Simulation summary

monoclinic Ag5BiSe4 (P2/m) / r2SCAN+D4 / volume: 22 Å³ per atom
triclinic Fe3MoO6 (P-1) / r2SCAN+U / net moment: 0.2 μB per atom
cubic BaCaBiScO6 (F-43m) / DFT-r2SCAN / volume: 14 Å³ per atom
antifluorite K2O / r2SCAN+rVV10 / net moment: 0.0 μB per atom
orthorhombic Ga2O3 (Pbcn) / DFT-r2SCAN / density: 6.63 g/cm³ / energy above competing phases: 77 meV/atom / cohesive energy: 4.85 eV/atom [observed: Ga2O3 (α, R-3c): density = 6.4 g/cm³; Ga2O3 (β, monoclinic, C2/m): cohesive energy = 4.9031 eV per atom (0 K)]
triclinic Nd4Ni4O11 (P-1) / r2SCAN+U (remark: 4f moments left out) / largest atomic moment: 1.49 μB / magnetisation: 0.21 T / size of the spin polarisation at Fermi level: 100 % / lead of parallel spins over the best other order: 44 meV per magnetic atom
orthorhombic CrSbSe3 (Pnma) / DFT-r2SCAN / volume: 24 Å³ per atom
tetragonal ZnNi2O4 (I41/amd) / DFT-r2SCAN / largest atomic moment: 0.86 μB / magnetisation: 0.34 T / size of the spin polarisation at Fermi level: 100 % / lead of parallel spins over the best other order: 5 meV per magnetic atom
hexagonal Mn2Be3Si (P63/mmc) / DFT-r2SCAN / largest atomic moment: 2.32 μB / magnetisation: 0.86 T / size of the spin polarisation at Fermi level: 23 % / lead of parallel spins over the best other order: 48 meV per magnetic atom
Cs3Rb4Na2As3 (P-3m1) / r2SCAN+rVV10 / density: 4.03 g/cm³ / energy above competing phases: 40 meV/atom / cohesive energy: 1.86 eV/atom
NaRuF6 (R-3) / DFT-r2SCAN / volume: 15 Å³ per atom
SrInGeH (P3m1) / r2SCANh / volume: 22 Å³ per atom
trigonal Fe2O3 (P-3m1) / r2SCAN+U / energy of formation: -1.6 eV per atom [observed: Fe2O3 (R-3c): formation enthalpy = -820 kJ/mol (heated to 1000 C)]
hexagonal Cs3Hf2Cl9 (P63/mmc) / r2SCAN+rVV10 / computed band gap: 0.8 eV
vacancy-ordered double perovskite Rb2HfBr6 (Fm-3m) / DFT-HSE06 / computed least direct gap: 4.27 eV
Y3Os8B6 (Fmmm) / DFT-PBE / net moment: 0.0 μB per atom
monoclinic Na2Nb3Tc3Te6 (Pm) / r2SCAN+rVV10 / volume: 25 Å³ per atom
LiCaRhCl6 (P-31c), compare: mixture / DFT-PBE / band gap in PBE: 1.64 eV
CaNiF6 (P-31c) / DFT-r2SCAN / computed least direct gap: 2.45 eV
tetragonal Tl2SnTe5 (I4/mcm) / DFT-HSE06 / computed band gap: 0.3 eV [observed: Tl2SnTe5 (phase not stated): band gap = 0.25 eV (Seebeck curve shape)]
HgPt2Te3 (P-3m1) / r2SCAN+rVV10 / energy of formation: -0.4 eV per atom
orthorhombic NaPt2AlO6 (Cmcm) / r2SCAN+rVV10 / shear modulus: 38 GPa / Young's modulus: 96 GPa
orthorhombic LaPt2Al (Cmcm) / DFT-r2SCAN / energy of formation: -1.2 eV per atom
triclinic CaAuF5 (P-1) / DFT-r2SCAN / density: 4.64 g/cm³ / cohesive energy: 3.89 eV/atom
orthorhombic CuAlTeS (Pnma) / DFT-PBE / net moment: 0.0 μB per atom
rhombohedral ZnB2O4 (R-3) / DFT-r2SCAN / volume: 8 Å³ per atom
cubic YbMg (Pm-3m), non-spin-polarized / DFT-PBE / shear modulus: 16 GPa / Young's modulus: 40 GPa
tetragonal AgUF6 (P42/m), substrate: Si(001) / DFT-r2SCAN / strain at the best simple match to Si(001): 0.6 % / strain at the best match to Si(001) that keeps its symmetry: 0.6 % / strain at the best simple match to Si(001) that keeps its symmetry: 0.6 % / smallest cell that fits Si(001) within 2%: 30 Å²
tetragonal HfCoZnAl4 (P4/mmm) / DFT-r2SCAN / bulk modulus: 124 GPa
orthorhombic GdO(OH) (Pmn21), compare: structure / DFT (LDA) / volume in LDA: 10.74 Å³ per atom / formation energy in LDA: -2.871 eV per atom / largest moment on an atom in LDA: 6.77 μB
trigonal SbTeCl (P3m1) / AFQMC on cohesion (against r2SCAN) / correction by AFQMC to the cohesive energy: 0.12 eV per atom
hexagonal Ba2AgAuBi2 (P-6m2) / DFT-r2SCAN / computed band gap: 0.0 eV